Calculated properties

r²SCAN gives cubic ZrRhPtIn (F-43m) a spectral position of the reflectivity minimum of 720 nm and a reflectance at the dip minimum of 33 %.
r²SCAN predicts that ErNiGa2 (Cmcm) has a spectral position of the reflectivity minimum of 390 nm and a reflectance at the dip minimum of 43 %.
r2SCAN+rVV10 predicts that monoclinic Cs$_3$PtP$_2$ (C2/c) has a spectral position of the reflectivity minimum of 420 nm and a reflectance at the dip minimum of 22 %.
r²SCAN predicts that La2Os2Ge2C (C2/m) has a spectral position of the reflectivity minimum of 440 nm and a reflectance at the dip minimum of 42 %.
r²SCAN predicts that HfIrSn (P-62m) has a spectral position of the reflectivity minimum of 740 nm and a reflectance at the dip minimum of 44 %.
r²SCAN gives rhombohedral YSc$_2$MgZn$_4$ (R-3m) a spectral position of the reflectivity minimum of 410 nm and a reflectance at the dip minimum of 48 %.
r²SCAN predicts that ThCr2Si2-type SrCo$_2$Si$_2$ (I4/mmm) has a spectral position of the reflectivity minimum of 420 nm and a reflectance at the dip minimum of 38 %.
r²SCAN predicts that hexagonal ZrNiIr (P6$_3$/mmc) has a spectral position of the reflectivity minimum of 460 nm and a reflectance at the dip minimum of 47 %.
r2SCAN+rVV10 predicts that InHf4Te8 (R-3m) has a spectral position of the reflectivity minimum of 420 nm and a reflectance at the dip minimum of 26 %.
r²SCAN gives orthorhombic Pr$_2$Zn$_5$Sn (Cmcm) a spectral position of the reflectivity minimum of 600 nm and a reflectance at the dip minimum of 48 %.
r²SCAN predicts that tetragonal CaScZn$_2$ (P4/mmm) has a spectral position of the reflectivity minimum of 580 nm and a reflectance at the dip minimum of 47 %.
r²SCAN gives tetragonal TaRu$_2$Rh (P4/mmm) a spectral position of the reflectivity minimum of 610 nm and a reflectance at the dip minimum of 55 %.
r²SCAN gives tetragonal ScNi$_2$Ga$_2$ (I4/mmm) a spectral position of the reflectivity minimum of 500 nm and a reflectance at the dip minimum of 41 %.
r²SCAN gives Zr12InAl3 (P4/mmm) a spectral position of the reflectivity minimum of 630 nm and a reflectance at the dip minimum of 53 %.
r²SCAN gives 4H-barium rhodate a spectral position of the reflectivity minimum of 450 nm and a reflectance at the dip minimum of 18 %.
r2SCAN+rVV10 predicts that monoclinic BaAg$_2$Bi$_2$ (P2$_1$/m) has a spectral position of the reflectivity minimum of 720 nm and a reflectance at the dip minimum of 41 %.